formula  symmetry  case  functional  remark  result  experiment
low-density amorphous InGaZnO4 (5.24 g/cm³)  -  O atom (bonded to 2 In and 1 Zn; 3.59 Å from the defect) at an O vacancy holding one H (charge +1; as H on metal; the missing O was bonded to 2 Ga and 1 Zn; nearest metals Ga at 1.8 Å, Ga at 2.1 Å, Zn at 2.7 Å, In at 3.6 Å and In at 3.9 Å)  r2SCAN  such values missed their lab check; a learned potential made the glass  ¹⁷O quadrupole coupling constant (C_Q) 3.70 MHz; quadrupole asymmetry parameter η 0.71  -
gaseous AlH3(NEtMe2)  -  name: (ethyldimethylamine)trihydridoaluminium (DMEAA)  B2GP-PLYP-D3(BJ)//ωB97X-D3(BJ)  not checked against measurements  VIE 9.59 eV; adiabatic ionization energy 8.41 eV  -
reaction MoH2Cp2* → MoH2(cyclo[CCHCHCHCH])(Cp)* + H* on Mo(110) precovered with 6.8 O per nm²  -  1.75 nm² cell  r²SCAN+rVV10//rev-vdW-DF2  the same calculation in rev-vdW-DF2 missed its lab check on clean surfaces' barriers  transition-state energy relative to the gas-phase reactant -3.07 eV; transition-state energy relative to that on the clean surface, both referenced to the gas phase 0.97 eV  -
amorphous Si3N4 surface with 4.3 NH2 nm⁻² and 4.3 NH nm⁻²  -  reaction N-H* + Si2Cl6 → N-Si(SiCl3)Cl2* + HCl, 1.16 nm² cell  r²SCAN+rVV10  this method missed its lab check on barriers; its edge-sharing tetrahedra may be unusually reactive; one patch of a glass that a learned potential made; the slab has a lower form  saddle-point energy relative to the isolated reactants -0.54 eV  -
otherwise clean Si(001)-2×1, with its top layer of Ge  -  reaction AsH* → As* + H* (decomposition of an adsorbed fragment; the group's H moves to a surface Ge atom that is two bonds from its site) bridging the two atoms of one dimer (Ge and Ge), 2.36 nm² cell  r²SCAN+rVV10  this method missed its lab check on barriers  E_a 1.13 eV; ΔE‡_rev 0.91 eV  -
near-interface C dangling bond backed by three Si, Al2O3 on 4H-SiC(0001)  -  0.9 Å into the 4H-SiC from interface 2, the C face, (000-1), of 4H-SiC against Al2O3, total charge +1, reaction: among the atoms of C-H + H in a bond of the channel, a step that breaks C-Si, C-H and Al-H and forms C-H and C-Al  HISS  one path at one site in one model; a more direct path may be much lower; the reactants have a lower arrangement; the same calculation in HSE06 missed its lab check  forward reaction barrier 1.83 eV  -
fluorinated (-111) surface of monoclinic ZrO2 with 18.0 F atoms per nm²  -  reaction Zr* + F* + Si(CH3)3(OCH3)(g) → Zr(OCH3)* + SiF(CH3)3(g) at a top Zr atom (originally bonded to already come out onto the surface, 6.4 Å from its site, and has 6 F), in a rebuilt form of the surface, 1.33 nm² cell  RPBE//r²SCAN+rVV10  not checked against measurements; includes a rearrangement of the surface; the surface has many rebuilt forms, and lower ones may exist; the surface is metastable, as it has a lower form  ΔE of ligand uptake 1.89 eV  -
Co  Fm-3m  freestanding [111]-oriented nanowire, 0.56 nm in diameter,, 14 atoms per repeat  RPBE on rescaled PBEsol geometries  a lower magnetic state may have been missed  maximum atomic magnetic moment 1.92 μ_B; minimum local magnetic moment (negative if antiparallel to the largest) 1.70 μ_B; net total of the atom-resolved magnetic moments (14-atom cell) 25.42 μ_B  -
aqueous cleavage of the B-O bond of [B(OH)F2-OSiH3]⁻ (a cluster model of borosilicate glass) by H3PO4  -  3 further explicit waters, etchant at 1 mol/L, dissociative path  LC-ωPBE-D3(BJ)/SMD//B3LYP-D4  this method missed its lab check; the change with temperature is unreliable; rough, as its top isn't a saddle  per-bond log10 TST rate (rate in s⁻¹) for 1 M etchant at T = 80 °C 1.5; per-bond log10 TST rate (rate in s⁻¹) for 1 M etchant at T = 160 °C 1.8  -
a shorted capacitor of wurtzite Ga0.67Sc0.33N (0001) between Mo-ended MoN(0001) electrodes  -  8 cation planes thick, ordered alloy with zigzag chains of the rarer cation, NiAs-type MoN strained to fit the film, single domain  r²SCAN+rVV10  this method missed its lab check; an interface reacted; includes any change in the interface's bonding  electron barrier change ΔΦ_n upon polarization switching (away from the electrode minus toward it) -0.03 eV; thick-film-scaled change in the interfacial barrier E_C − E_F on ferroelectric switching (P away from minus toward the electrode) -0.03 eV; effective screening length λ_eff -0.001 Å  -
Si-I  -  C_i  HSE06  a charge may not be stable; a lower state may be missing; this method missed its lab check  acceptor ionization energy (-/0) 1.06 eV; (-/0) acceptor level below the conduction band 0.08 eV  Si (Fd-3m): defect level above the valence band 1 eV (for C, acceptor (0/-), interstitial), defect level below the conduction band 0.1 eV (for C, interstitial, acceptor, (0/-))
clean W(110) surface  -  reaction MoO2Cl2 → MoO2Cl* + Cl* at a full inhibitor layer of acetic acid (bound by AcOH → C2H3O2* + ½ H2; 7.4 per nm²), less one molecule per cell,, 1.48 nm² cell, gas at 10 Pa  transition-state theory on optB88-vdW//r²SCAN+rVV10  not checked against measurements; an unconfirmed saddle; the inhibitors move aside, over an unknown barrier; with estimated vibrations  log10(k/s⁻¹) from the adsorbed state at 400 °C 0.9  -
hydrolysis of the Si–N bond in the silicon nitride cluster model Si(NH2)3-NHSi(OH)3 by water in aqueous solution  -  3 further explicit waters, in pure water, associative path  LC-ωPBE-D3(BJ)/SMD//B3LYP-D4  this method missed its lab check  free energy of the adduct INT4 relative to the isolated reactants at 25 °C 1.6 kJ/mol; Gibbs free energy of the fifth transition state (Si–N bond cleavage) relative to the separated reactants at 25 °C 28.9 kJ/mol; product-complex free energy at 25 °C, referenced to the free reactants -71.6 kJ/mol  -
surface reaction AlH3I(ads) + ScI2(ads) → AlH2I(ads) + ScHI2(ads) on Al/Sc-terminated Al3Sc(111)  -  -  harmonic transition-state theory on RPBE//rev-vdW-DF2  the barrier may be too low, as DFT didn't follow the whole path  log10 of the reverse rate constant in s⁻¹ at 300 °C, per site at unit coverages 9.1  -
gas-phase reaction MoOBr3 + NH3 → MoOBr2(NH2) + HBr  -  -  transition-state theory on CCSD(T)//PBE0-D3(BJ)  not checked against measurements; the barrier from the reactants' complex may be much higher  log10 of the rate per molecule in s⁻¹ at a co-reactant partial pressure of 100 Pa and 200 °C -3.3; log10 of the rate per molecule in s⁻¹ at a co-reactant partial pressure of 100 Pa and 300 °C -2.3; log10 of the rate per molecule in s⁻¹ at a co-reactant partial pressure of 100 Pa and 400 °C -1.6  -
a-InGaZnO (In:Ga:Zn = 2:1:1)  -  O atom (bonded to 1 In and 3 Zn; to 1 In and 2 Zn without the defect; 3.60 Å from the defect) at an O vacancy holding one H (charge -1; as H on metal; the missing O was bonded to 3 In and 1 Zn; nearest metals Zn at 1.8 Å, In at 2.2 Å, In at 2.7 Å, In at 2.8 Å and In at 3.4 Å)  r2SCAN  not checked against measurements; a learned potential made the glass; it may ionize in a larger cell; metals trap two of the electrons, and in HSE06 such forms are almost never as stable as charge +1; without the cell's charged background, about 0.2 eV higher per unit of positive charge; with the core hole its sign may differ  initial-state oxygen 1s core-electron binding energy minus its mean value in the film without defects -0.21 eV; defect-induced initial-state shift in the O 1s binding energy of the same atom 0.25 eV  -
gaseous IrCl(NH2)  -  name: amidochloroiridium  ωB97M-V//ωB97X-D3(BJ)  a ground state's spin is unsure; spin-contaminated  anion energy change on optimisation from the neutral molecule's geometry -0.35 eV  -
Rh(cod)Cp adsorbed on Rh(111) precovered with 3.8 NH per nm²  -  1.57 nm² cell, cod: 1,5-cyclooctadiene  RPBE//rev-vdW-DF2  the same calculation in rev-vdW-DF2 missed its lab check on clean surfaces; it binds differently on the clean surface  weakening of adsorption relative to the clean surface (positive if weaker) 0.11 eV  -
non-crystalline In-Zn oxide of metal composition In:Zn = 1:3  -  O atom (bonded to 2 In and 2 Zn; 3.30 Å from the defect) at interstitial H (charge +1; as a hydroxyl; nearest metals Zn at 2.4 Å, Zn at 2.5 Å, Zn at 2.5 Å, Zn at 2.5 Å and In at 2.6 Å)  r2SCAN  such values missed their lab check; a learned potential made the glass; the sign means little, as η is near 1  ¹⁷O quadrupole coupling constant (C_Q) 2.78 MHz; quadrupole asymmetry parameter η 0.91  -
alpha-Al2O3  -  Se_O, neutral  r2SCAN  -  Se self-force constant along the softest principal axis 13.5 eV/Å²; middle eigenvalue of the on-site force-constant matrix of Se 32.2 eV/Å²; Se self-force constant along the stiffest principal axis 44.2 eV/Å²  -
monoclinic HfO2  -  Ir_Hf, net spin 0 μB at charge -1 and 1 μB at charge -2  HISS  a lower electronic state was found; one charge is never the lowest (negative U); one vibration describes it poorly; the host also self-traps holes; such values missed their lab check  free-to-bound emission linewidth at 0 K (hole capture in charge state -2) 0.40 eV  -
reaction Ir(acac)(CO)2* → Ir(CH3C(O)CC(CH3)O)(CO)2* + H* on Ir(211)  -  acac: acetylacetonate  harmonic transition-state theory on optB88-vdW//rev-vdW-DF2  the same calculation in rev-vdW-DF2 missed its lab check on barriers  decadic logarithm of the forward rate coefficient in s⁻¹ at 200 °C 3.3; decadic logarithm of the forward rate coefficient in s⁻¹ at 300 °C 5.2; decadic logarithm of the forward rate coefficient in s⁻¹ at 400 °C 6.5; log10 of the reverse rate constant in s⁻¹ at 300 °C, per site at unit coverages 0.9; log10 of the reaction probability per incident gas molecule at 300 °C 0.0  -
gas-phase dissociative ionization e⁻ + RuCp(CO) → RuCp + CO⁺ + 2 e⁻  -  -  PBE0-D3(BJ)//ωB97X-D3(BJ)  not checked against measurements  reaction threshold energy from thermochemistry at 0 K 16.49 eV  -
gas-phase dissociation Ir(acac)(CO)2 → Ir(acac)(CO) + CO  -  acac: acetylacetonato  ωB97M-V//ωB97X-D3(BJ)  not checked against measurements; far from the other functionals  bond dissociation energy (BDE) at 0 K 2.82 eV  -